Calculated properties

[DD-r2SCAN] baddeleyite-type HfO2, tantalum interstitial, net spin 0 μB at charge +5 and 1 μB at charge +4 (remark: the same atoms are lower as another defect; an unsure charge correction; the host also self-traps holes; such values missed their lab check): emission linewidth at 0 K for hole capture by the +4 charge state = 0.51 eV